Simulation summary

monoclinic BaAg2MnO6 in P21, #4 by r2SCAN (remark: the magnetic order is undecided) -> net moment 0.10 μB/atom
orthorhombic Ga2SiO3 in Cmc21, #36 by r2SCAN -> net moment 0.00 μB/atom
spinel MgSc2Te4 by r2SCAN+rVV10 -> net moment 0.00 μB/atom
monoclinic ScTaO3S in P2/c, #13 by r2SCAN+rVV10 -> net moment 0.00 μB/atom
rhombohedral Mo3PN4 in R3m, #160 by r2SCAN+rVV10 -> net moment 0.00 μB/atom
hexagonal DyTiGe3 in P63/mmc, #194 by r2SCAN (remark: 4f moments left out) -> net moment 0.00 μB/atom
rhombohedral ScGa3O6 in R3, #146 by r2SCAN -> net moment 0.00 μB/atom
monoclinic Cs5Ni2Fe3O10 in C2, #5 by r2SCAN+U -> net moment 0.00 μB/atom
Fe2GaCrO6 in Cm by r2SCAN+U -> net moment 0.00 μB/atom
monoclinic Sr3LaWN5 in P2/c, #13 by r2SCAN -> net moment 0.00 μB/atom
CaTi2O4 in Cmcm by HSE06 -> net moment 0.00 μB/atom
orthorhombic Mg2CoSe3 in Cmc21, #36 by r2SCAN+rVV10 -> net moment 0.00 μB/atom